At the LAK on r²SCAN geometries level, an In atom (neighbours O at 2.11, 2.14, 2.16, 2.20 and 2.27 Å; nearest metal In at 3.22 Å; 4.95 Å from the defect) at an O vacancy (charge +1; the missing O was bonded to 1 In, 1 Ga and 2 Zn; nearest metals Ga at 1.9 Å, Zn at 2.2 Å, Zn at 2.3 Å, In at 2.4 Å and Zn at 3.3 Å) in amorphous InGaZnO4 (remark: a learned potential made the glass; it may ionize in a larger cell; this form is never the stable one in HSE06) shows a net s spin on the atom (in its PAW sphere) of 0.006 electrons, a net p spin on the atom (in its PAW sphere) of 0.002 electrons and a net d spin on the atom (in its PAW sphere) of 0.000 electrons.